First-principles data

Q: What does PBE+D3(BJ) give for Ti$_{2}$CSe$_{2}$ in No. 139 (at 6 GPa)?
A: The volume is 16.4 Å³/atom.

Q: What does PET-MAD-S 1.6 (machine-learned potential) give for Al$_{7}$Pb in No. 166?
A: The elastic constant C11 is 105.8 GPa, the elastic constant C12 is 59.29 GPa, the elastic constant C13 is 50.73 GPa, the elastic constant C33 is 114.1 GPa and the elastic constant C44 is -8.49 GPa.

Task: estimate the r2SCAN result for Ba2CaTi3O9 in Cmmm (+2.4% shear strain between [001] and [100]).
Answer: calculated band gap 2.15 eV

Q: What does PBE give for AlGa$_{4}$NSb$_{4}$ in No. 8?
A: The mean distance from the N site to its 4 nearest neighbours is 2.138 Å.

Q: What does HSE06@PBE give for a sheet of GeSb2Se2Te2 (-0.75% biaxial strain in its plane)?
A: The calculated band gap is 0.89 eV.

Task: estimate the PBE result for TaZrCN in No. 160 (+1.5% biaxial strain in the (0001) plane).
Answer: volume 12.0 Å³/atom

Q: What does AM05 give for TaSi$_{3}$C$_{4}$ in No. 6?
A: The density of states within about 0.2 eV of the Fermi level is 0.219 states/eV per atom.

Task: estimate the SevenNet-0 (machine-learned potential) result for Sn$_{3}$Si$_{2}$GeO$_{12}$ in No. 1.
Answer: formation energy -1.89 eV/atom

Task: estimate the PBEsol result for SiC in No. 156.
Answer: calculated band gap 1.64 eV
Experimentally, SiC (hexagonal, P63mc) has a band gap of 3.0 eV (293 K).

Task: estimate the r2SCAN result for Al$_{2}$Ga$_{3}$AsSb$_{4}$ in No. 44 (+2.25% shear strain between [100] and [001]).
Answer: calculated band gap 0.67 eV

Q: What does LDA give for V2TaNbO8 in C2/m (+1.5% biaxial strain in the (100) plane)?
A: The magnetic moment is 0.31 μB/atom.

Q: What does SevenNet-0 (machine-learned potential) give for rutile-type ZrO$_{2}$?
A: The energy relative to the P21/c structure is 42.73 meV/atom.